DFT results

* rock-salt SnAs: r2SCAN+rVV10 rise of pressure for each kelvin at fixed volume and 300 K by r2SCAN 3.76 MPa/K